Calculated properties

Formula; Space group; Functional; Volume [Å³/atom]
ZnPb₄S₂Te₃; R3m; r²SCAN; 37.5